DFT results

## a single Mn adatom on bare InP(110)
r2SCAN+rVV10 results
remark: this method missed its lab check on barriers; the adatom is metastable, as it's lower once it enters or rearranges the surface; it may sink or react before it hops
activation energy for adatom hopping in the second easiest direction: 1.123 eV